* the gas-phase dissociative ionization e⁻ + MoO2Cl2(NMe3) → MoO2Cl(NMe3)⁺ + Cl + 2 e⁻: r²SCAN-D4//ωB97X-D3(BJ) (remark: not checked against measurements) thermochemical threshold energy at 0 K 10.34 eV
* cubic boron arsenide (space group F-43m), Ti replacing B, neutral, 1 unpaired electron, Ti relaxed off the site, like an interstitial beside a vacancy: GGA-PBEsol (remark: its small supercell probably lowers the symmetry; rough, as its electronic state depends on the k-points) distance from Ti to As (the 4th nearest As among the neighbors of Ti and of its starting site) 2.54 Å, distance from Ti to As (the 5th nearest As among the neighbors of Ti and of its starting site) 2.57 Å, distance from Ti to As (the 6th nearest As among the neighbors of Ti and of its starting site) 2.58 Å, distance from Ti to As (the 7th nearest As among the neighbors of Ti and of its starting site) 3.98 Å
* amorphous InGaZnO4, O atom (neighbours Ga at 1.86 Å (which has 4 O), Ga at 2.04 Å (5 O), In at 2.15 Å (6 O)), defect-free, quenched sample 3, 1 eV broadening, energy scale calibrated to ZnO's measured peak: r²SCAN with a full core hole (remark: not checked against measurements; a learned potential made the glass) peak cross-section of the O K-edge absorption (1st of 3 peaks) 1.00 Mb, peak cross-section of the O K-edge absorption (2nd of 3 peaks) 0.78 Mb, peak cross-section of the O K-edge absorption (3rd of 3 peaks) 0.38 Mb
* tetragonal (P42/nmc) Hf0.5Zr0.5O2 doped with P on 12.5% of the cation sites and charge-compensating vacancies on 3.12% of the cation sites, stress-free, one quasi-random Zr14Hf13P4O64 cell: r²SCAN+rVV10 (remark: the tetragonal cell is distorted, and is tetragonal only on average) effective coordination number of O 2.6, mean bond length of O 1.969 Å